Calculated properties

Formula	Space group	System	Theory	Remark	Result
CaZnSbF	P4/nmm	-	r2SCAN	-	rms displacement along one axis at 298 K (Ca) 0.120 Å; rms displacement along one axis at 298 K (Zn) 0.133 Å; rms displacement along one axis at 298 K (Sb) 0.116 Å; rms displacement along one axis at 298 K (F) 0.116 Å
La2MnZrS6	P21/c	at 300 K	r2SCAN	-	frequency below which heat is carried in 100 nm grains (50%) 49 cm-1; frequency below which heat is carried in 100 nm grains (90%) 150 cm-1
HgCd2S3	Cmc2_1	-	r²SCAN+rVV10	-	computed least direct gap with spin-orbit coupling 0.97 eV
Ga7Te10	R32	-	r²SCAN and r²SCAN+rVV10	signs depend on the cell's orientation	Pockels coefficient (r11) 1.92 pm/V; Pockels coefficient (r41) 0.29 pm/V
CaBiO3	R3	-	r2SCAN	signs depend on the cell's orientation	ions' part of the Pockels coefficient (r22) -2.40 pm/V; ions' part of the Pockels coefficient (r11) -3.74 pm/V; ions' part of the Pockels coefficient (r33) 2.94 pm/V; ions' part of the Pockels coefficient (r13) 3.47 pm/V; ions' part of the Pockels coefficient (r51) 2.71 pm/V; ions' part of the Pockels coefficient (r41) -0.20 pm/V
Sr2ZrGeO6	Fm-3m	conduction-band electrons	r²SCAN with spin–orbit coupling	-	Seebeck coefficient at 900 K (doping 1e+18 per cm³) -761 μV/K; Seebeck coefficient at 900 K (doping 1e+19 per cm³) -562 μV/K; Seebeck coefficient at 900 K (doping 1e+20 per cm³) -366 μV/K; Seebeck coefficient at 900 K (doping 1e+21 per cm³) -186 μV/K
Ti3ZnN	Cmcm	-	r2SCAN	-	rms displacement along one axis at 0 K (Ti) 0.040 Å; rms displacement along one axis at 0 K (Zn) 0.042 Å; rms displacement along one axis at 0 K (N) 0.050 Å
Na4OI2	I4/mmm	at 300 K	r2SCAN	-	median free path (heat carriers) 13 nm; median speed (heat carriers) 1.8 km/s; median lifetime (heat carriers) 6.4 ps